Computed values

Task: estimate the r2SCAN meta-GGA result for hexagonal ScFe4B [P6/mmm, hexagonal].
Answer: site moments (B) -0.18 μB

Task: estimate the r2SCAN meta-GGA result for cubic ScHfCo4 [F-43m, cubic].
Answer: site moments (Sc) -0.33 μB, site moments (Hf) -0.34 μB and site moments (Co) 1.41 μB

Q: What does r2SCAN meta-GGA give for orthorhombic CaYNi10 [Pmmm, orthorhombic]?
A: The site moments (Ca) is -0.05 μB and the site moments (Y) is -0.08 μB.

Task: estimate the r2SCAN meta-GGA result for monoclinic FeCo2Ni3 [P2_1/m, monoclinic].
Answer: site moments (Fe) 2.96 μB

Q: What does r2SCAN+U give for triclinic U2Np3O10 [P-1, triclinic]?
A: The site moments (U) is 1.67 μB.

Q: What does r2SCAN+U give for rhombohedral UPuO4 [R-3m, rhombohedral]?
A: The site moments (U) is 1.04 μB and the site moments (Pu) is 4.37 μB.

Q: What does r2SCAN+U give for trigonal Na2Li2NiF6 [P-31m, trigonal]?
A: The site moments (Ni) is 1.76 μB and the site moments (F) is 0.03 μB.

Q: What does r2SCAN+rVV10 give for trigonal LiGaPaCl6 [P-31c, trigonal]?
A: The site moments (Pa) is 0.93 μB.

Q: What does r2SCAN meta-GGA give for LaNiIrGe2 [I-4m2]?
A: The site moments (Ni) is 0.53 μB and the site moments (Ir) is 0.20 μB.

Task: estimate the r2SCAN meta-GGA result for K3AgCd2F9 [P-3m1].
Answer: site moments (Ag) 0.54 μB

Task: estimate the r2SCAN meta-GGA result for orthorhombic FeNi14Ir [Amm2, orthorhombic].
Answer: site moments (Fe) 3.12 μB and site moments (Ir) 0.62 μB

Task: estimate the r2SCAN meta-GGA result for monoclinic MgTi2Se4 [C2/m, monoclinic].
Answer: site moments (Ti) 0.81 μB

Q: What does r2SCAN meta-GGA give for hexagonal TaRuP [P-62m, hexagonal]?
A: The site moments (Ta) is 0.08 μB and the site moments (Ru) is 0.13 μB.

Task: estimate the r2SCAN+U result for BiMoF6 [R-3].
Answer: site moments (Mo) 1.77 μB

Task: estimate the r2SCAN meta-GGA result for tetragonal Ti4FeRh5 [P4/mmm, tetragonal].
Answer: site moments (Fe) 3.20 μB

Q: What does r2SCAN meta-GGA give for monoclinic Li2CeSnS4 [P2/m, monoclinic]?
A: The site moments (Ce) is 0.78 μB.

Task: estimate the r2SCAN meta-GGA result for rhombohedral Fr2BaZn3F12 [R-3m, rhombohedral].
Answer: site moments (Zn) 0.22 μB

Q: What does r2SCAN meta-GGA give for tetragonal Ni8Ir [I4/mmm, tetragonal]?
A: The site moments (Ir) is 0.90 μB.

Task: estimate the r2SCAN+U result for tetragonal Cu2FeO4 [I4_1/amd, tetragonal].
Answer: site moments (Cu) -0.40 μB, site moments (Fe) 3.75 μB and site moments (O) 0.13 μB

Task: estimate the r2SCAN meta-GGA result for orthorhombic EuSeO4 [Cmcm, orthorhombic].
Answer: site moments (Eu) 6.72 μB

Task: estimate the r2SCAN meta-GGA result for hexagonal YNi4Cu [P-6m2, hexagonal].
Answer: site moments (Y) -0.05 μB

Task: estimate the r2SCAN meta-GGA result for cubic Ta6CrAl [Pm-3, cubic].
Answer: site moments (Ta) -0.11 μB and site moments (Cr) 2.46 μB

Q: What does r2SCAN+rVV10 give for orthorhombic EuBrCl [Pnma, orthorhombic]?
A: The site moments (Eu) is 6.88 μB.

Q: What does r2SCAN+rVV10 give for monoclinic BaPdNpTe3 [P2_1/m, monoclinic]?
A: The site moments (Np) is 3.76 μB.

Task: estimate the r2SCAN meta-GGA result for rhombohedral Ta2V3Co [R-3m, rhombohedral].
Answer: site moments (Ta) 0.03 μB, site moments (V) 0.13 μB and site moments (Co) 1.12 μB

Task: estimate the r2SCAN meta-GGA result for rhombohedral Rb2Zn3RuF12 [R-3m, rhombohedral].
Answer: site moments (Ru) 1.20 μB

Q: What does r2SCAN+U give for monoclinic CaTiF5 [P2_1/c, monoclinic]?
A: The site moments (Ti) is 0.70 μB.

Task: estimate the r2SCAN meta-GGA result for triclinic Yb2CuGe4O12 [P-1, triclinic].
Answer: site moments (Yb) 0.95 μB and site moments (Cu) -0.70 μB

Task: estimate the r2SCAN+U result for K5Np2F12 [P-1].
Answer: site moments (Np) 2.99 μB

Task: estimate the r2SCAN meta-GGA result for Zr4MnCu3 [P4/mmm].
Answer: site moments (Mn) 3.57 μB

Q: What does r2SCAN meta-GGA give for Cr2S3 [R-3c]?
A: The site moments (Cr) is 2.79 μB and the site moments (S) is -0.09 μB.
When Cr2S3 (β, R-3) is measured, the ordered moment is 1.72 μB (for Cr, 4.2 K, Cr I site).

Q: What does r2SCAN meta-GGA give for HfV6Ga6 [Immm]?
A: The site moments (Hf) is -0.04 μB.